First-principles data

1. CdK2O2 (Pbcn), Cs incorporated on the K sublattice (CsK), sublattice concentration 1/16: PET-MAD-S 1.6 (machine-learned potential) substitutional energy 0.36 eV
2. AuNaC2 (P4/mmm): PET-OMat-S (machine-learned potential) compression modulus 49 GPa
3. MnIrCoAl (F-43m), (110) surface, 4.1 Å film: PBEsol+SOC E_vac − E_F 4.83 eV
4. Zn2AuPd8 (C2/m): PBEsol average volume per atom 14.5 Å³/atom
5. K2Mg2Si2O7 (P-31m): HSE06 average volume per atom 11.4 Å³/atom
6. GaSbO4 (C2/m): PBEsol formation energy per atom -1.60 eV atom⁻¹
7. Pu (Fddd): HSE06 calculated E_g 0.00 eV; vs measured: band gap 0 eV (γ, orthorhombic, metallic, no gap)
8. In3Zr5 (P6_3/mcm), neutral Zr self-interstitial (Zr_{i}), cell size N_atoms = 32: r2SCAN D(E) averaged from about 0.4 eV below to about 0.4 eV above E_F 0.939 states/eV per atom
9. UN2 (Fm-3m), (111) surface, 9.0 Å film: PBEsol CBM depth below vacuum 4.59 eV
10. Zn5S2SeTe2 (Cm), neutral Te vacancy (site 2 of 2), 30-atom cell: HSE06 mean outward NN displacement Δr around the defect -0.156 Å, largest displacement of a host atom 0.790 Å
11. NiYbSb (F-43m), neutral Sb antisite on the Ni site (SbNi), cell size N_atoms = 24: PBEsol (remark: doubtful) D(E) averaged from about 0.4 eV below to about 0.4 eV above E_F 4.541 states/eV per atom, total spin moment per cell 1.886 μB
12. InAgTeS (I2_12_12_1): HSE06@PBE calculated E_g 1.05 eV
13. In2ZnTi9 (P4/mmm), neutral O interstitial (O_{i}), relative to the pure elements, supercell of 24 atoms: r2SCAN formation enthalpy -5.95 eV
14. WNi2, (110) film, about 11 Å thick ({111} on the underlying cubic axes): r2SCAN D(E) averaged from about 0.2 eV below to about 0.2 eV above E_F 0.680 states/eV per atom
15. AlGaNiRu (Pmmm), Sn incorporated on the Al sublattice (SnAl), doped with 25% tin: r2SCAN D(E) averaged from about 0.4 eV below to about 0.4 eV above E_F 0.375 states/eV per atom
16. chalcopyrite BeGeAs2, (110) face, 15.3 Å slab: LDA CBM depth below vacuum 4.94 eV